phosphorus substituted for silicon at the (111) twin boundary in MnP-structured NiSi, Si substitutional site, 1.6 Å off the boundary plane, 1 solute/1.14 nm² by DFT (r2SCAN) (remark: not checked against measurements) => segregation energy relative to a substitutional site in bulk NiSi (negative = favorable segregation) -0.24 eV